Computed values

HISS+SOC run on Mg2Hg2SSe3 [P3m1] finished: calculated minimum vertical band gap = 1.275 eV, direction-averaged hole mass m_h (harmonic mean) = 0.314 m₀
PET-OMat-S+D3(BJ) (machine-learned potential) run on monoclinic Al2 La2 S3 Se1 [Cm] finished: heat of formation = -1.55 eV/atom
DFT-PBEsol run on orthorhombic S2 Te1 Zn3 [I2_12_12_1], +3% (001) biaxial strain finished: lowest ω_opt(Γ) (< 0 if imaginary) = 48.19 cm^-1
DFT-HSE06 run on Si4GeSn3 [Pmm2] (remark: without LO-TO splitting) finished: highest-frequency Γ mode without LO–TO splitting = 442 cm^-1
DFT-PBEsol run on rhombohedral Fe2 Y1 Zn1 [R3m] finished: density ρ = 6.690 g/cc, mean distance to the closest neighbouring atom = 2.492 Å, cell parameter a = 3.941 Å, cell parameter along the c axis = 14.72 Å, avg. NN distance at the Fe site (6 neighbors) = 2.378 Å
PET-OMAD-S (machine-learned potential) run on TlSe-type InGaTe2 [I4/mcm] finished: heat of formation = -0.27 eV/atom
DFT-r2SCAN run on orthorhombic Cd1 Mg1 Se3 Zn1 [Imm2] finished: total (electronic + ionic) dielectric constant = 8.7
DFT-r2SCAN run on tetragonal Al2 Co1 Ni1 [P4/mmm], lattice fixed to that of CoNiZn2 (remark: without LO-TO splitting) finished: highest-frequency Γ mode without LO–TO splitting = 395 cm^-1
PET-OMAD-S (machine-learned potential) run on Ag3AsO4 [P-43n], +3% biaxial strain in the (001) plane finished: lowest ω_opt(Γ) (< 0 if imaginary) = -27.06 cm^-1
SCAN+rVV10 run on monoclinic S1 Sb4 Se4 Te1 [P2/m] finished: heat of formation = -0.20 eV/atom
DFT-r2SCAN run on tetragonal ordered Ca0.8Sr0.2O [I4/m] (remark: without LO-TO splitting) finished: highest-frequency Γ mode without LO–TO splitting = 422 cm^-1
vdW-DF run on monoclinic Co1 Mn2 Ni3 [P2/m] (remark: not the ground state; doubtful: it includes the strain energy of another functional's geometry) finished: heat of formation = 0.06 eV/atom
PET-OMat-S (machine-learned potential) run on TaWTi2C4 [Pmm2] finished: arithmetic mean of the Voigt and Reuss shear moduli = 111.3 GPa, polycrystalline Young's modulus (Hill) = 291.2 GPa, ν_VRH = 0.309, longitudinal sound velocity v_l (polycrystalline) = 6.442 km/s, shear sound speed (polycrystalline) = 3.389 km/s, Debye temperature Θ_D from the average sound velocity = 508.9 K
rev-vdW-DF2 run on Pb3GeO8 [R-3], on the lattice of Sn3GeO8 (remark: doubtful: the gap is so narrow that the bands may be crossed or inverted) finished: calculated minimum vertical band gap = 0.256 eV
DFT-r2SCAN run on Na4AuI2Cl [P2/m] finished: direction-averaged optical dielectric constant = 3.552, isotropically averaged refractive index n(λ → ∞) = 1.885
PET-MAD-S 1.6 (machine-learned potential) run on Cs2LiIrCl6 [Fm-3m] finished: bulk modulus = 26 GPa
DFT-r2SCAN run on tetragonal Hf1 Sn1 W1 [I4/mmm] finished: mean density of states in a window of roughly ±0.2 eV centred on E_F = 0.442 states/eV per atom
MS-PBEl run on orthorhombic C2 Nb1 W1 [Amm2] finished: mean density of states in a window of roughly ±0.2 eV centred on E_F = 0.602 states/eV per atom
PET-MAD-S 1.6 (machine-learned potential) run on tetragonal As4 Cu2 Ge1 Si1 [I-42m] (remark: without LO-TO splitting) finished: highest-frequency Γ mode without LO–TO splitting = 397 cm^-1
DFT-r2SCAN run on rhombohedral F3 Li3 O3 W1 [R3] finished: direction-averaged hole mass m_h (harmonic mean) = 3.519 m₀, max. Γ phonon freq. (computed cell) = 949.0 cm^-1
DFT (LDA) run on In4P3Sb [Pmm2] (remark: without LO-TO splitting) finished: highest-frequency Γ mode without LO–TO splitting = 327 cm^-1
GFN1-xTB (tight binding) run on orthorhombic ordered In0.8Ga0.2N [Imm2] finished: lowest ω_opt(Γ) (< 0 if imaginary) = 63.37 cm^-1
DFT-r2SCAN run on monoclinic Hg3 Mg1 S1 Se2 Te1 [Cm], +2.4% (100) biaxial strain finished: maximum distance from Te to its first-shell neighbors = 2.838 Å, strain perpendicular to the (100) plane = -2.082 %
PET-OMat-S (machine-learned potential) run on trigonal Ge2 La1 Mg1 Ni2 [P-3m1] finished: arithmetic mean of the Voigt and Reuss shear moduli = 47.66 GPa, polycrystalline Young's modulus (Hill) = 121.8 GPa, C11 = 175.9 GPa, C12 = 64.02 GPa, C13 = 50.83 GPa, C33 = 146.2 GPa
DFT-HSE06 run on monoclinic Ba1 S1 Se3 Sr5 Te2 [Cm] finished: calculated minimum vertical band gap = 2.736 eV
DFT-PBEsol run on NiZnGa [P42/mmc] finished: bulk modulus = 120 GPa
rVV10 run on YSBr [Pmmn] finished: mean atomic volume = 29.2 Å³ per atom
PBEsol+SOC run on hexagonal I3 Rb1 V1 [P6_3/mmc] (remark: not the ground state) finished: maximum atom-resolved spin moment = 2.615 Bohr magnetons, largest single-atom μ_orb (magnitude) = 0.031 Bohr magnetons; vs experiment: ordered moment 1.4 μB (for V, extrapolated to 0 K)
DFT-HSE06 run on IrNi2Cu [P4/mmm] finished: mean atomic volume = 11.8 Å³ per atom
DFT-r2SCAN run on monoclinic Cd3 O2 Te4 Zn3 [Cm] finished: heat of formation = -0.59 eV/atom
DFT-PBEsol run on tetragonal Cu1 Ga1 Hf4 [I422] finished: heat of formation = -0.26 eV/atom
DFT-PBEsol run on cubic Al1 La1 Y1 Zn1 [F-43m] (remark: without LO-TO splitting) finished: highest-frequency Γ mode without LO–TO splitting = 222 cm^-1